Simulation summary

Cs2TaBr6 (Fm-3m) / SCAN (remark: doubtful: it includes the strain energy of another functional's geometry) / formation enthalpy: -1.6 eV per atom
ordered Mg₀.₁₂₅Zn₀.₈₇₅Se (I4̄2m) / PET-OMat-S+D3(BJ) (machine-learned potential) / bulk modulus B: 61 GPa
Nb₇Ge (Pm3̄) / GGA-PBEsol (remark: without LO-TO splitting) / maximum zone-center phonon frequency (no LO-TO splitting): 249 1/cm
1T-vanadium diselenide, under 1.5 GPa / HSEsol / calculated energy gap: 0.0 eV